First-principles data

Compound  Space group  System  Theory  Remark  Result
dimerized Ge(100)-(2×1) surface saturated with one H atom per dimer atom  -  reaction Ge-H* + SiMe3(NMe2) → Ge-SiMe3* + HNMe2 (SiMe3(NMe2) = (dimethylamino)trimethylsilane), in-plane cell area 1.28 nm², pressure of the gas 10 Pa  transition-state theory on optB88-vdW//r2SCAN+rVV10  r2SCAN+rVV10 missed its lab check on sticking probabilities  Arrhenius activation energy E_a with the adsorbed state as initial state, T = 250 °C 0.92 eV; decadic logarithm of the rate coefficient in s⁻¹ for reaction out of the adsorbed state at 250 °C 2.1; log10 k_r (reverse reaction, k_r in s⁻¹) at 250 °C 2.6; log10 of the probability of reaction per gas-surface collision at 250 °C -9.9
cubic AlRu  Pm-3m, #221  vacancy-mediated Si diffusion, Al-site substitutional–vacancy pair, vacancy also on the Al site  PBEsol on r2SCAN geometries  not checked against measurements; a structure wasn't relaxed in its final electronic state; the vacancy wasn't relaxed in its final electronic state  vacancy–solute binding energy, positive for attraction 0.01 eV
[TiO(H2PO4)(H2O)4]⁺ cation in water  -  distorted octahedral, singlet, ligand bound by 1 phosphoryl O, protonated at phosphoryl O ×2; ligand, in any protonation state: phosphate  ωB97M-V/SMD//B3LYP-D4 with no outer waters  -  Wiberg bond order from Ti to the ligand's phosphoryl O 0.60; Wiberg bond index (WBI) of the Ti–oxo bond 2.07; minimum Ti–water Wiberg bond order 0.10; highest WBI among the Ti–H2O bonds 0.39
gas-phase reaction Al(CH3)3 → Al(CH3)2 + CH3  -  -  a collision-limit estimate on PBE0-D3(BJ) with Lindemann falloff  not checked against measurements  log10(k_max / s⁻¹) at 300 °C in 100 Pa N2, with k_max an upper bound on the rate constant -12.5